According to r²SCAN, a neutral Al vacancy (next to 4 P) in Al3B2P3As2 in R3m (70-atom cell) (remark: doubtful) has a net spin magnetization integrated over the cell of 0.500 Bohr magnetons and a maximum local spin moment of 0.081 Bohr magnetons.

At the AM05 level, the neutral point defect F_i in double perovskite Ca2OsInO6 (simulation box of 40 atoms) (remark: not the ground state) shows a net spin magnetization integrated over the cell of 11 Bohr magnetons and a maximum local spin moment of 1.755 Bohr magnetons.

At the HSE06 level, the point defect Na_Ca in orthorhombic Ca2SiS4 in Fddd (substituted fraction x = 1/8) (remark: doubtful) shows a net spin magnetization integrated over the cell of 1 Bohr magnetons.

According to r²SCAN, the neutral point defect Ta_In in rhombohedral Mn2InTaO6 in R3 (simulation box of 40 atoms) has a net spin magnetization integrated over the cell of 1.926 Bohr magnetons and a maximum local spin moment of 4.299 Bohr magnetons.

According to GGA-PBEsol, the neutral point defect V_Fe in tetragonal FeGe2 in P4_2/mnm (simulation box of 24 atoms) (remark: doubtful: the moment doesn't fit the electron count, so bands are partly filled on this k-mesh) has a net spin magnetization integrated over the cell of 0.721 Bohr magnetons and a maximum local spin moment of 0.173 Bohr magnetons.

At the r²SCAN level, the point defect Fe_Ni in double perovskite Sr2NiWO6 in I4/m (substituted fraction x = 1/4) shows a net spin magnetization integrated over the cell of 8.001 Bohr magnetons and a maximum local spin moment of 2.017 Bohr magnetons.

At the r²SCAN level, As substituting for S (site 4 of 4) in a sheet of WMo4S4Se6 (12.5% As) shows a net spin magnetization integrated over the cell of 1 Bohr magnetons and a maximum local spin moment of 0.174 Bohr magnetons.

According to HSE06, the point defect Ca_La in perovskite LaInO3 (substituted fraction x = 1/8) (remark: doubtful) has a net spin magnetization integrated over the cell of 0.491 Bohr magnetons and a maximum local spin moment of 0.034 Bohr magnetons.

At the r²SCAN level, the neutral point defect V_Zr in monoclinic Zr2TiGeO8 in C2/m (simulation box of 36 atoms) shows a net spin magnetization integrated over the cell of 4 Bohr magnetons and a maximum local spin moment of 0.619 Bohr magnetons.

At the HSE06 level, the neutral point defect Li_i in trigonal RbAgPtF6 in P312 (simulation box of 27 atoms) (remark: doubtful) shows a net spin magnetization integrated over the cell of 0.000 Bohr magnetons and a maximum local spin moment of 0.228 Bohr magnetons.

According to TASK, the point defect Co_Ca in brownmillerite Ca2Al2O5 (substituted fraction x = 1/8) has a net spin magnetization integrated over the cell of 2.999 Bohr magnetons and a maximum local spin moment of 2.715 Bohr magnetons.

According to r²SCAN, a neutral Ge vacancy (next to 1 Ge, 1 Si and 2 Sn) in SnGe5Si8 in Cm (42-atom cell) (remark: doubtful: the moment doesn't fit the electron count, so bands are partly filled on this k-mesh) has a net spin magnetization integrated over the cell of 0.667 Bohr magnetons and a maximum local spin moment of 0.257 Bohr magnetons.

According to mTASK, the neutral point defect V_Zn in trigonal Mg2HgZnTe4 in P3m1 (simulation box of 32 atoms) (remark: doubtful: the moment doesn't fit the electron count, so bands are partly filled on this k-mesh) has a net spin magnetization integrated over the cell of 1.786 Bohr magnetons and a maximum local spin moment of 0.333 Bohr magnetons.

At the r²SCAN level, the point defect In_Mn in trigonal Ca2MnO3 in P-3m1 (substituted fraction x = 1/4) (remark: doubtful: the moment doesn't fit the electron count, so bands are partly filled on this k-mesh) shows a net spin magnetization integrated over the cell of 15 Bohr magnetons and a maximum local spin moment of 4.521 Bohr magnetons.

According to GGA-PBEsol, the point defect Mn_Cd (site 4 of 7) in monoclinic Cd7SSe2Te4 in Cm (substituted fraction x = 1/14) has a net spin magnetization integrated over the cell of 5 Bohr magnetons and a maximum local spin moment of 4.206 Bohr magnetons.

According to N12, the neutral point defect S_i in hexagonal MgGd3AlS7 in P6_3 (simulation box of 24 atoms) has a net spin magnetization integrated over the cell of 42 Bohr magnetons and a maximum local spin moment of 6.696 Bohr magnetons.